LaIrZn (P-6m2), +2.4% uniaxial strain along [1-100], other dimensions held / HSEsol (remark: without LO-TO splitting) / highest phonon wavenumber at q = 0 (without LO–TO splitting) 210 1/cm
Cr6AlGe (Pm-3) / MACE-MPA-0 (machine-learned potential) / volume 12.1 A^3/atom
strontium calcium fluoride (Sr2CaF6) (Immm, no. 71) / r2SCAN meta-GGA (remark: doubtful) / harmonic mean of the directional hole effective masses 2.521 m_0
PdPtGe (F-43m) / WC / density of states N(E) averaged over approximately EF ± 0.2 eV 0.506 states/eV per atom / average Fermi velocity 5.858 10⁵ m/s
cesium potassium indium bromide (Cs2KInBr4) (P2/m, no. 10), pressure: 3 GPa / DFT (PBEsol) (remark: without LO-TO splitting) / highest phonon wavenumber at q = 0 (without LO–TO splitting) 151 1/cm
Si5C3 (I-42m), +3% uniaxial strain along [001] / r2SCAN meta-GGA / calculated energy band gap 0.47 eV
ordered MgSe0.5Te0.5 (I-42d, no. 122) / revTPSS / volume 30.1 A^3/atom
Li2ZrCl6 (R-3) / HSE12s / calculated energy band gap 5.14 eV